First-principles data

r2SCAN+rVV10 run on C₄H₁₂Cl₉NW₃ (space group P-3m1, #164) finished: nearest-neighbour bond length d(H–C) = 1.09 Å, nearest-neighbour bond length d(N–C) = 1.50 Å, nearest-neighbour bond length d(W–Cl) = 2.39 Å
DFT (r2SCAN) run on ordered V₃Sn₀.₅Ge₀.₅ (space group Pm-3, #200) finished: n(Ge 4s) per atom summed over filled states = 1.4, germanium 4s band centre (filled states only, Fermi level at zero) = -9.45 eV, n(Ge 4p) per atom summed over filled states = 3.3, germanium 4p band centre (filled states only, Fermi level at zero) = -3.50 eV
r2SCAN+rVV10 run on spinel Ho₂CdS₄ (remark: 4f levels left out) finished: slope of E_g versus pressure = -15.1 meV/GPa, calculated derivative of the band gap with respect to ln V = 1.10 eV, calculated volume deformation potential of the minimum direct band gap = 1.10 eV, bulk modulus (K) = 72.6 GPa
DFT (r2SCAN) run on SrAg₄In₈ (space group I4/mmm, #139) finished: elastic tensor component C11 = 82.8 GPa, elastic tensor component C12 = 51.5 GPa, elastic tensor component C13 = 41.8 GPa, elastic tensor component C33 = 83.2 GPa, elastic tensor component C44 = 17.4 GPa, elastic tensor component C66 = 17.8 GPa
r2SCAN+U run on CsCr(AsO₄)₂ (space group C2/m, #12) finished: μ_Cr = 1.19 μB
DFT (r2SCAN) run on Cu₂AuInS₄ (space group I-42m, #121) finished: Cu 3d partial density of states at the Fermi level per eV per Cu atom = 0.72, Au 5d partial density of states at the Fermi level per eV per Au atom = 0.76, In 5s partial density of states at the Fermi level per eV per In atom = 0.019, In 5p partial density of states at the Fermi level per eV per In atom = 0.081, S 3p partial density of states at the Fermi level per eV per S atom = 0.77
r2SCAN+rVV10 run on Sr2BiSe4 (space group Pbam) finished: calculated E_g (with SOC) = 0.00 eV
DFT (r2SCAN) run on LaNi₅Ge₃ (space group Cmcm, #63) finished: plasma energy = 2.60 eV, rms Fermi velocity ⟨v_F²⟩^(1/2) = 2.68 ×10⁵ m/s, ρλ = 21.7 ×10⁻¹⁶ Ω m², minimum plasma frequency = 2.40 eV, maximum plasma frequency = 2.92 eV, ρλ along the most favorable axis = 17.5 ×10⁻¹⁶ Ω m²
DFT (r2SCAN) run on NaAlUO₅ (space group C2/c, #15) finished: calculated spin-orbit-corrected direct band-gap energy = 1.95 eV
DFT (r2SCAN) run on PtS₂ (space group Fd-3m, #227) finished: average Pt Bader charge = 0.54 e, average S Bader charge = -0.27 e
DFT (r2SCAN) run on CaSc₅Pt₆ (space group Cmmm, #65) finished: bulk modulus B = 131 GPa
DFT (r2SCAN) run on Pd3CuGa4 (space group R3) finished: R(450 nm) = 55 %, R(550 nm) = 64 %, R(633 nm) = 60 %, R(650 nm) = 59 %